{"compound": "VMnB₄", "space_group": "#191", "method": "r2SCAN+SOC", "magnetic anisotropy constant [MJ/m³]": -0.60, "magnetic anisotropy energy [meV per magnetic atom]": -0.17}
{"compound": "Rb₂TcI₄Br₂", "space_group": "#12", "method": "r2SCAN+SOC", "magnetic anisotropy constant [MJ/m³]": 0.74, "magnetic anisotropy energy [meV per magnetic atom]": 1.5}
{"compound": "ZrNiRu₂B", "space_group": "#123", "method": "r2SCAN+SOC", "magnetic anisotropy constant [MJ/m³]": 0.029, "magnetic anisotropy energy [meV per magnetic atom]": 0.0039}
{"compound": "MnFeAl₂", "space_group": "#139", "method": "r2SCAN+SOC", "magnetic anisotropy constant [MJ/m³]": -0.30, "magnetic anisotropy energy [meV per magnetic atom]": -0.050}
{"compound": "VRhPt₆", "space_group": "#123", "method": "r2SCAN+SOC", "magnetic anisotropy constant [MJ/m³]": -1.59, "magnetic anisotropy energy [meV per magnetic atom]": -1.2}
{"compound": "FeZrSbO₆", "space_group": "#149", "method": "r2SCAN+SOC", "magnetic anisotropy constant [MJ/m³]": -0.16, "magnetic anisotropy energy [meV per magnetic atom]": -0.10}
{"compound": "Ti₃VN₄", "space_group": "#65", "method": "r2SCAN+SOC", "magnetic anisotropy constant [MJ/m³]": 0.0042, "magnetic anisotropy energy [meV per magnetic atom]": 0.0020}
{"compound": "Sr₂CaNi₉", "space_group": "#166", "method": "r2SCAN+SOC", "magnetic anisotropy constant [MJ/m³]": 0.18, "magnetic anisotropy energy [meV per magnetic atom]": 0.025, "magnetic anisotropy field [T]": 2.2, "magnetic hardness parameter": 2.34, "bound on the energy product [kJ/m³]": 8}